Calculated properties

MoTiN2 (space group P3m1, No. 156)
functional: LDA
remark: doubtful: it includes the strain energy of another functional's geometry
formation enthalpy: -1.3 eV per atom

YAuS2 (space group P3m1, No. 156)
functional: HSE06
computed band gap Eg: 0.8 eV

B2 CoAl (space group Pm-3m)
functional: PBE
remark: doubtful
avg. Fermi velocity vF: 3.175 10⁵ m/s

CdTi (space group P4/nmm, No. 129)
functional: PBE
remark: doubtful
avg. Fermi velocity vF: 3.351 10⁵ m/s

GaInAsP (space group I212121, No. 24)
functional: SevenNet-l3i5 (machine-learned potential)
formation enthalpy: -0.3 eV per atom

PbSi5N8 (space group I-4, No. 82)
functional: PET-MAD-S 1.6 (machine-learned potential)
remark: without LO-TO splitting
highest phonon wavenumber at q = 0 (without LO–TO splitting): 1031 cm-1

HfTi3O8 (space group Pm), -1% biaxial strain in the (001) plane
functional: PBEsol
computed band gap Eg: 3.0 eV

HfCsBr3 (space group P63/mmc, No. 194)
functional: SevenNet-l3i5 (machine-learned potential)
cell volume per atom: 36 Å^3/atom